Calculated properties

r2SCAN meta-GGA run on YMg5Au2 (space group Immm) finished: DOS(EF) = 0.47 per eV per atom
r2SCAN meta-GGA run on Al₂Pt₂Ce (space group P4/nmm, no. 129) finished: nearest-neighbour Pt–Al distance = 2.48 Å, nearest-neighbour Ce–Pt distance = 3.26 Å
r²SCAN+rVV10 run on TlHBr₂ (space group I4/mcm, no. 140) finished: energy offset between the first and second valence bands = 0.69 eV
r2SCAN meta-GGA run on Zn₂Rh₅NbY₂ (space group P4/mbm, no. 127) finished: ε2 at 0.5 eV excluding the intraband (Drude) term = 73, ε2 at 0.75 eV excluding the intraband (Drude) term = 46, ε2 at 1 eV excluding the intraband (Drude) term = 47, ε2 at 1.25 eV excluding the intraband (Drude) term = 38, ε2 at 1.5 eV excluding the intraband (Drude) term = 29, ε2 at 2 eV excluding the intraband (Drude) term = 20
r2SCAN meta-GGA run on La₂O₂Te (space group P6₃/mmc, no. 194) finished: magnitude of the O quadrupole coupling constant = 1.01 MHz, highest-frequency O NQR line = 0.304 MHz, EFG tensor eigenvalue Vzz for Te = 11.5 ×10²¹ V/m², electric field gradient asymmetry η at the tellurium nucleus = 0.00
r²SCAN+rVV10 run on C₂₄H₃₆N₂O₆ (space group P1̄, no. 2) finished: electron density-of-states effective mass = 5.3 m₀, conduction band effective density of states Nc at 300 K = 3.1e+20 cm⁻³, energy separation between the two lowest conduction bands = 0.00 eV, hole effective mass = 7.1 m₀, hole DOS mass mdh = 9.6 m₀, hole effective density of states (Nv) at 300 K = 7.5e+20 cm⁻³
r²SCAN+U run on OsMnRaO₆ (space group C2, no. 5) finished: nearest-neighbour Os–O distance = 1.88 Å, nearest-neighbour Mn–O distance = 1.89 Å, nearest-neighbour Ra–O distance = 2.73 Å
r²SCAN+rVV10 run on In₃MgTl₃Br₈ (space group R3̄m, no. 166) finished: electron density-of-states effective mass = 0.29 m₀, conduction band effective density of states Nc at 300 K = 3.9e+18 cm⁻³, energy separation between the two lowest conduction bands = 0.38 eV, hole effective mass = 0.69 m₀, hole DOS mass mdh = 1.3 m₀, hole effective density of states (Nv) at 300 K = 3.9e+19 cm⁻³